{"formula": "clean Ir(111) surface after uptake of 1.3 Cl atoms/nm²", "case": "reaction Cl(g) → Cl(surface), simulation cell with a 0.76 nm² cross-section parallel to the surface", "xc": "rev-vdW-DF2//r2SCAN+rVV10", "remark": "r2SCAN+rVV10 missed its lab check", "mean reaction energy between zero coverage and this coverage [eV]": -3.20}
{"formula": "clean W(110) surface after uptake of 7.1 O atoms/nm²", "case": "reaction 1/2 O2(g) → O(surface), simulation cell with a 0.85 nm² cross-section parallel to the surface", "xc": "rev-vdW-DF2//r2SCAN+rVV10", "remark": "r2SCAN+rVV10 missed its lab check", "mean reaction energy between zero coverage and this coverage [eV]": -4.34, "ΔEr averaged over the coverage interval starting at 4.7 nm⁻² and ending at this coverage [eV]": -4.32}
{"formula": "anatase TiO2(101) with 2.6 HF per nm² adsorbed on the clean surface", "case": "reaction HF(g) → HF(surface, split or whole), simulation cell with a 1.16 nm² cross-section parallel to the surface", "xc": "RPBE//r2SCAN+rVV10", "remark": "not checked against measurements", "mean reaction energy between zero coverage and this coverage [eV]": -0.74, "ΔEr averaged over the coverage interval starting at 1.7 nm⁻² and ending at this coverage [eV]": -0.76}
{"formula": "clean Cu(110) surface after uptake of 8.4 H atoms/nm²", "case": "reaction H(g) → H(surface), simulation cell with a 0.72 nm² cross-section parallel to the surface", "xc": "RPBE//r2SCAN+rVV10", "remark": "r2SCAN+rVV10 missed its lab check", "mean reaction energy between zero coverage and this coverage [eV]": -2.32}
{"formula": "initially bare Si0.5Ge0.5(100), with buckled dimers (p(2×2)), after adsorbing 4.9 HCl per nm²", "case": "reaction HCl(g) → HCl(surface, split or whole), simulation cell with a 1.23 nm² cross-section parallel to the surface", "xc": "rev-vdW-DF2//r2SCAN+rVV10", "remark": "r2SCAN+rVV10 missed its lab check on metals; a rebuilt layer, which a real surface needn't reach; one random arrangement of the alloy", "mean reaction energy between zero coverage and this coverage [eV]": -1.75, "ΔEr averaged over the coverage interval starting at 3.3 nm⁻² and ending at this coverage [eV]": -0.88}
{"formula": "Cl-covered Si(100) at 6.8 Cl atoms/nm², starting from the clean p(2×2) buckled-dimer surface", "case": "reaction HCl(g) → Cl(surface) + 1/2 H2(g), simulation cell with a 1.18 nm² cross-section parallel to the surface", "xc": "r2SCAN+rVV10", "remark": "this method missed its lab check on metals", "mean reaction energy between zero coverage and this coverage [eV]": -1.89}
{"formula": "initially bare α-quartz SiO2(0001), closed by siloxane bridges, after replacing 3.5 O per nm² by 2 F each", "case": "reaction O(surface) + F2(g) → 2 F(surface) + 1/2 O2(g), 1.44 nm² cell", "xc": "HSE06//r2SCAN+rVV10", "remark": "not checked against measurements; a rebuilt layer, which a real surface needn't reach", "mean reaction energy between zero coverage and this coverage [eV]": -4.66}
{"formula": "AlN(10-10), with one NH2 on each top Al and one H on each top N, after replacing 4.3 NH2 per nm² by F", "case": "reaction NH2(surface) + HF(g) → F(surface) + NH3(g), simulation cell with a 0.93 nm² cross-section parallel to the surface", "xc": "RPBE//r2SCAN+rVV10", "remark": "not checked against measurements", "mean reaction energy between zero coverage and this coverage [eV]": -1.46, "ΔEr averaged over the coverage interval starting at 2.2 nm⁻² and ending at this coverage [eV]": -1.35}
{"formula": "initially clean bixbyite In2O3(111) with 4.5 adsorbed H atoms per nm²", "case": "reaction 1/2 H2(g) → H(surface), simulation cell with a 1.78 nm² cross-section parallel to the surface", "xc": "RPBE//r2SCAN+rVV10", "remark": "not checked against measurements; a rebuilt layer, which a real surface needn't reach; electrons probably enter the slab's conduction band, so it's sensitive to the cell and method", "mean reaction energy between zero coverage and this coverage [eV]": -0.24, "ΔEr averaged over the coverage interval starting at 2.3 nm⁻² and ending at this coverage [eV]": 0.00}
{"formula": "initially bare MgO(100) after substitution of 2.8 O per nm², each by 2 Cl", "case": "reaction O(surface) + Cl2(g) → 2 Cl(surface) + 1/2 O2(g), simulation cell with a 1.41 nm² cross-section parallel to the surface", "xc": "r2SCAN+rVV10", "remark": "not checked against measurements; a rebuilt layer, which a real surface needn't reach", "mean reaction energy between zero coverage and this coverage [eV]": -0.65}
{"formula": "clean InP(110) surface after uptake of 12.2 H atoms/nm²", "case": "reaction 1/2 H2(g) → H(surface), simulation cell with a 1.47 nm² cross-section parallel to the surface", "xc": "rev-vdW-DF2//r2SCAN+rVV10", "remark": "r2SCAN+rVV10 missed its lab check on metals; a rebuilt layer, which a real surface needn't reach", "mean reaction energy between zero coverage and this coverage [eV]": 0.00, "ΔEr averaged over the coverage interval starting at 10.9 nm⁻² and ending at this coverage [eV]": 0.30}
{"formula": "initially bare Rh(100), after adsorbing 3.5 O per nm²", "case": "reaction 1/2 O2(g) → O(surface), 1.15 nm² cell", "xc": "rev-vdW-DF2//r2SCAN+rVV10", "remark": "r2SCAN+rVV10 missed its lab check", "mean reaction energy between zero coverage and this coverage [eV]": -2.20, "ΔEr averaged over the coverage interval starting at 0.9 nm⁻² and ending at this coverage [eV]": -2.20}
{"formula": "rearranged form of amorphous Si3N4 with F and NH, after replacing 1.7 N per nm² by 3 F each", "case": "reaction N(surface) + 3/2 F2(g) → 3 F(surface) + 1/2 N2(g), 1.16 nm² cell", "xc": "HSE06//r2SCAN+rVV10", "remark": "not checked against measurements; a rebuilt layer, which a real surface needn't reach; its edge-sharing tetrahedra may be unusually reactive; one patch of a glass that a learned potential made", "mean reaction energy between zero coverage and this coverage [eV]": -11.57}
{"formula": "clean Al(110) surface after uptake of 13.3 S atoms/nm²", "case": "reaction S(g) → S(surface), simulation cell with a 0.90 nm² cross-section parallel to the surface", "xc": "RPBE//r2SCAN+rVV10", "remark": "r2SCAN+rVV10 missed its lab check; a rebuilt layer, which a real surface needn't reach", "mean reaction energy between zero coverage and this coverage [eV]": -4.53}
{"formula": "amorphous Al2O3 with 7.2 oxygen atoms per nm² of its clean surface exchanged for chlorine at 2 Cl per O", "case": "reaction O(surface) + 2 HCl(g) → 2 Cl(surface) + H2O(g), simulation cell with a 1.11 nm² cross-section parallel to the surface", "xc": "rev-vdW-DF2//r2SCAN+rVV10", "remark": "not checked against measurements; a rebuilt layer, which a real surface needn't reach; one patch of a glass that a learned potential made", "mean reaction energy between zero coverage and this coverage [eV]": -0.59, "ΔEr averaged over the coverage interval starting at 5.4 nm⁻² and ending at this coverage [eV]": 0.00}
{"formula": "rearranged form of bare monoclinic HfO2(001), after adsorbing 0.9 HF per nm²", "case": "reaction HF(g) → HF(surface, split or whole), 1.05 nm² cell", "xc": "rev-vdW-DF2//r2SCAN+rVV10", "remark": "not checked against measurements", "mean reaction energy between zero coverage and this coverage [eV]": -2.65}
{"formula": "initially clean m-ZrO2(-111) after O → 2 Br exchange at 3.0 O sites per nm²", "case": "reaction O(surface) + Br2(g) → 2 Br(surface) + 1/2 O2(g), simulation cell with a 1.33 nm² cross-section parallel to the surface", "xc": "HSE06//r2SCAN+rVV10", "remark": "not checked against measurements", "mean reaction energy between zero coverage and this coverage [eV]": 0.02}
{"formula": "initially bare Mo(110), after adsorbing 10.7 Cl per nm²", "case": "reaction HCl(g) → Cl(surface) + 1/2 H2(g), 0.84 nm² cell", "xc": "r2SCAN+rVV10", "remark": "this method missed its lab check", "mean reaction energy between zero coverage and this coverage [eV]": -1.76}
{"formula": "clean Ru(0001) surface after uptake of 5.3 Cl atoms/nm²", "case": "reaction HCl(g) → Cl(surface) + 1/2 H2(g), simulation cell with a 0.76 nm² cross-section parallel to the surface", "xc": "rev-vdW-DF2//r2SCAN+rVV10", "remark": "r2SCAN+rVV10 missed its lab check", "mean reaction energy between zero coverage and this coverage [eV]": -1.72}
{"formula": "clean RuAl(110) surface after uptake of 4.0 Br atoms/nm²", "case": "reaction Br(g) → Br(surface), simulation cell with a 1.00 nm² cross-section parallel to the surface", "xc": "r2SCAN+rVV10", "remark": "this method missed its lab check; r2SCAN+rVV10's magnetism here may be an artefact", "mean reaction energy between zero coverage and this coverage [eV]": -3.59}
{"formula": "hydroxylated β-Ga2O3(010), with 5.8 terminal OH and 5.8 bridging OH per nm², after replacing 0.7 OH per nm² by Cl", "case": "reaction OH(surface) + 1/2 Cl2(g) → Cl(surface) + 1/2 O2(g) + 1/2 H2(g), 1.37 nm² cell", "xc": "r2SCAN+rVV10", "remark": "not checked against measurements", "mean reaction energy between zero coverage and this coverage [eV]": 0.91}
{"formula": "clean TiN(100) surface after uptake of 1.4 H atoms/nm²", "case": "reaction 1/2 H2(g) → H(surface), simulation cell with a 0.71 nm² cross-section parallel to the surface", "xc": "RPBE//r2SCAN+rVV10", "remark": "not checked against measurements", "mean reaction energy between zero coverage and this coverage [eV]": 0.33}
{"formula": "clean NiAl(110) surface after uptake of 13.0 O atoms/nm²", "case": "reaction 1/2 O2(g) → O(surface), simulation cell with a 0.92 nm² cross-section parallel to the surface", "xc": "r2SCAN+rVV10", "remark": "this method missed its lab check; a rebuilt layer, which a real surface needn't reach; r2SCAN+rVV10's magnetism here may be an artefact", "mean reaction energy between zero coverage and this coverage [eV]": -4.04, "ΔEr averaged over the coverage interval starting at 8.7 nm⁻² and ending at this coverage [eV]": -4.48}
{"formula": "4H-SiC(0001), with one H on each top Si atom, after replacing 3.1 H per nm² by F", "case": "reaction H(surface) + HF(g) → F(surface) + H2(g), simulation cell with a 0.98 nm² cross-section parallel to the surface", "xc": "rev-vdW-DF2//r2SCAN+rVV10", "remark": "r2SCAN+rVV10 missed its lab check on metals; on the hexagonally stacked one of this polytype's two terraces", "mean reaction energy between zero coverage and this coverage [eV]": -1.28, "ΔEr averaged over the coverage interval starting at 1.0 nm⁻² and ending at this coverage [eV]": -1.27}